DFT results

Task: estimate the a collision-limit estimate on PBE0-D3(BJ) result for the gas-phase reaction TaF3Cl2 → TaF3Cl + Cl (remark: not checked against measurements).
Answer: log10 k∞ (s⁻¹), upper bound, 200 °C -26.7, log10 k∞ (s⁻¹), upper bound, 300 °C -18.9 and log10 k∞ (s⁻¹), upper bound, 400 °C -13.5

Task: estimate the a collision-limit estimate on CCSD(T)//PBE0-D3(BJ) result for the gas-phase reaction AlCp3 → AlCp2 + Cp (remark: not checked against measurements).
Answer: log10 k∞ (s⁻¹), upper bound, 200 °C -10.1, log10 k∞ (s⁻¹), upper bound, 300 °C -4.9 and log10 k∞ (s⁻¹), upper bound, 400 °C -1.3

Task: estimate the a collision-limit estimate on r²SCAN-D4//PBE0-D3(BJ) result for the gas-phase reaction W(C2H4)(CO)5 → W(C2H4)(CO)4 + CO (remark: not checked against measurements).
Answer: log10 k∞ (s⁻¹), upper bound, 200 °C -0.3, log10 k∞ (s⁻¹), upper bound, 300 °C 2.9 and log10 k∞ (s⁻¹), upper bound, 400 °C 5.2

Task: estimate the a collision-limit estimate on PBE0-D3(BJ) result for the gas-phase reaction ZnCl(OSiMe3) → ZnCl + OSiMe3 (remark: not checked against measurements).
Answer: log10 k∞ (s⁻¹), upper bound, 200 °C -26.3, log10 k∞ (s⁻¹), upper bound, 300 °C -18.5 and log10 k∞ (s⁻¹), upper bound, 400 °C -13.0

Task: estimate the a collision-limit estimate on r²SCAN-D4//PBE0-D3(BJ) result for the gas-phase reaction In(NHMe)3 → In(NHMe)2 + NHMe (remark: not checked against measurements).
Answer: log10 k∞ (s⁻¹), upper bound, 200 °C -5.3, log10 k∞ (s⁻¹), upper bound, 300 °C -1.0 and log10 k∞ (s⁻¹), upper bound, 400 °C 2.1

Task: estimate the a collision-limit estimate on r²SCAN-D4//PBE0-D3(BJ) result for the gas-phase reaction Zn(iPr-fmd)2 → Zn(iPr-fmd) + iPr-fmd (iPr-fmd: N,N'-diisopropylformamidinato) (remark: not checked against measurements).
Answer: log10 k∞ (s⁻¹), upper bound, 200 °C -17.2, log10 k∞ (s⁻¹), upper bound, 300 °C -10.4 and log10 k∞ (s⁻¹), upper bound, 400 °C -5.6

Task: estimate the a collision-limit estimate on ωB97M-V//PBE0-D3(BJ) result for the gas-phase reaction FeCp(SiH3)(CO)2 → Fe(SiH3)(CO)2 + Cp (remark: not checked against measurements; unsure, as CCSD(T) disagrees; a ground state's spin is unsure).
Answer: log10 k∞ (s⁻¹), upper bound, 200 °C -24.2, log10 k∞ (s⁻¹), upper bound, 300 °C -16.2 and log10 k∞ (s⁻¹), upper bound, 400 °C -10.7

Task: estimate the a collision-limit estimate on ωB97M-V//PBE0-D3(BJ) result for the gas-phase reaction [Ti(OEt)4]2 → 2 Ti(OEt)4 (remark: not checked against measurements).
Answer: log10 k∞ (s⁻¹), upper bound, 200 °C 9.5, log10 k∞ (s⁻¹), upper bound, 300 °C 11.6 and log10 k∞ (s⁻¹), upper bound, 400 °C 13.0

Task: estimate the a collision-limit estimate on PBE0-D3(BJ) result for the gas-phase reaction GeMe3F → GeMe2F + Me (remark: not checked against measurements).
Answer: log10 k∞ (s⁻¹), upper bound, 200 °C -17.8, log10 k∞ (s⁻¹), upper bound, 300 °C -11.4 and log10 k∞ (s⁻¹), upper bound, 400 °C -6.9

Q: What does a collision-limit estimate on PBE0-D3(BJ) give for the gas-phase reaction BH2Et → BHEt + H (remark: not checked against measurements)?
A: The log10 k∞ (s⁻¹), upper bound, 200 °C is -29.2, the log10 k∞ (s⁻¹), upper bound, 300 °C is -21.1 and the log10 k∞ (s⁻¹), upper bound, 400 °C is -15.5.

Task: estimate the a collision-limit estimate on ωB97M-V//PBE0-D3(BJ) result for the gas-phase reaction Zr(NHEt)(NMe2)3 → Zr(NMe2)3 + NHEt (remark: not checked against measurements).
Answer: log10 k∞ (s⁻¹), upper bound, 200 °C -24.2, log10 k∞ (s⁻¹), upper bound, 300 °C -16.6 and log10 k∞ (s⁻¹), upper bound, 400 °C -11.3

Task: estimate the a collision-limit estimate on CCSD(T)//PBE0-D3(BJ) result for the gas-phase reaction Zr(NH2)2(NMe2)2 → Zr(NH2)2(NMe2) + NMe2 (remark: not checked against measurements).
Answer: log10 k∞ (s⁻¹), upper bound, 200 °C -21.3, log10 k∞ (s⁻¹), upper bound, 300 °C -14.2 and log10 k∞ (s⁻¹), upper bound, 400 °C -9.3

Task: estimate the a collision-limit estimate on ωB97M-V//PBE0-D3(BJ) result for the gas-phase reaction WOF4(py) → WOF4 + pyridine (py: pyridine) (remark: not checked against measurements).
Answer: log10 k∞ (s⁻¹), upper bound, 200 °C 5.9, log10 k∞ (s⁻¹), upper bound, 300 °C 8.1 and log10 k∞ (s⁻¹), upper bound, 400 °C 9.6

Q: What does a collision-limit estimate on ωB97M(2)//PBE0-D3(BJ) give for the gas-phase reaction Sn(OtBu)4 → Sn(OtBu)3 + OtBu (remark: not checked against measurements)?
A: The log10 k∞ (s⁻¹), upper bound, 200 °C is -16.4, the log10 k∞ (s⁻¹), upper bound, 300 °C is -9.9 and the log10 k∞ (s⁻¹), upper bound, 400 °C is -5.3.

Q: What does a collision-limit estimate on ωB97M(2)//PBE0-D3(BJ) give for the gas-phase reaction WOCl4(SMe2) → WOCl4 + Me2S (remark: not checked against measurements)?
A: The log10 k∞ (s⁻¹), upper bound, 200 °C is 9.7, the log10 k∞ (s⁻¹), upper bound, 300 °C is 11.2 and the log10 k∞ (s⁻¹), upper bound, 400 °C is 12.2.

Q: What does a collision-limit estimate on ωB97M-V//PBE0-D3(BJ) give for the gas-phase reaction SnCl(NMe2)3 → SnCl(NMe2)2 + NMe2 (remark: not checked against measurements; unsure, as CCSD(T) disagrees)?
A: The log10 k∞ (s⁻¹), upper bound, 200 °C is -5.1, the log10 k∞ (s⁻¹), upper bound, 300 °C is -0.6 and the log10 k∞ (s⁻¹), upper bound, 400 °C is 2.6.

Task: estimate the a collision-limit estimate on ωB97M-V//PBE0-D3(BJ) result for the gas-phase reaction InMe2(SMe) → InMe2 + SMe (remark: not checked against measurements).
Answer: log10 k∞ (s⁻¹), upper bound, 200 °C -15.4, log10 k∞ (s⁻¹), upper bound, 300 °C -9.5 and log10 k∞ (s⁻¹), upper bound, 400 °C -5.4

Task: estimate the a collision-limit estimate on PBE0-D3(BJ) result for the gas-phase reaction W(tBu)Cl5 → WCl5 + tBu (remark: not checked against measurements; spin-orbit coupling is treated only roughly; at the collision or kT/h limit).
Answer: log10 k∞ (s⁻¹), upper bound, 200 °C 13.0

Q: What does a collision-limit estimate on ωB97M-V//PBE0-D3(BJ) give for the gas-phase reaction FeCp(SiH3)(CO)2 → FeCp(CO)2 + SiH3 (remark: not checked against measurements; unsure, as CCSD(T) disagrees)?
A: The log10 k∞ (s⁻¹), upper bound, 200 °C is -7.9, the log10 k∞ (s⁻¹), upper bound, 300 °C is -3.1 and the log10 k∞ (s⁻¹), upper bound, 400 °C is 0.1.

Q: What does a collision-limit estimate on CCSD(T)//PBE0-D3(BJ) give for the gas-phase reaction Mo(CO)3 → Mo(CO)2 + CO (remark: not checked against measurements)?
A: The log10 k∞ (s⁻¹), upper bound, 200 °C is -8.5, the log10 k∞ (s⁻¹), upper bound, 300 °C is -3.7 and the log10 k∞ (s⁻¹), upper bound, 400 °C is -0.4.

Q: What does a collision-limit estimate on PBE0-D3(BJ) give for the gas-phase reaction GaH2(NCO) → GaH2 + NCO (remark: not checked against measurements)?
A: The log10 k∞ (s⁻¹), upper bound, 200 °C is -30.6, the log10 k∞ (s⁻¹), upper bound, 300 °C is -22.2 and the log10 k∞ (s⁻¹), upper bound, 400 °C is -16.3.

Task: estimate the a collision-limit estimate on PBE0-D3(BJ) result for the gas-phase reaction Sr(NEtMe)2 → Sr(NEtMe) + NEtMe (remark: not checked against measurements).
Answer: log10 k∞ (s⁻¹), upper bound, 200 °C -6.9, log10 k∞ (s⁻¹), upper bound, 300 °C -2.2 and log10 k∞ (s⁻¹), upper bound, 400 °C 1.1

Task: estimate the a collision-limit estimate on PBE0-D3(BJ) result for the gas-phase reaction Co(CO)2(NO)(OH2) → Co(CO)(NO)(OH2) + CO (remark: not checked against measurements; the functionals disagree widely).
Answer: log10 k∞ (s⁻¹), upper bound, 200 °C 4.7, log10 k∞ (s⁻¹), upper bound, 300 °C 7.1 and log10 k∞ (s⁻¹), upper bound, 400 °C 8.7

Q: What does a collision-limit estimate on CCSD(T)//PBE0-D3(BJ) give for the gas-phase reaction Ta(tBu)F4 → TaF4 + tBu (remark: not checked against measurements)?
A: The log10 k∞ (s⁻¹), upper bound, 200 °C is -8.8, the log10 k∞ (s⁻¹), upper bound, 300 °C is -3.9 and the log10 k∞ (s⁻¹), upper bound, 400 °C is -0.4.